Calculated properties

When the recoil ejection of Hf from the surface of bare a-HfO$_{2}$ surface (1.19 nm² slab at 0 K, Hf launched at 19.41 eV along the outward normal from 1.85 Å below the top atom, 5 bonds to substrate O, single run) is calculated with r²SCAN molecular dynamics (remark: may be off, as the trajectory didn't conserve energy well; a learned potential made the glass), the potential energy gained by the system at time 136.15 fs is 13.26 eV, the potential energy gained by the system at time 196.42 fs is 13.14 eV and the potential energy gained by the system at time 253.88 fs is 13.46 eV.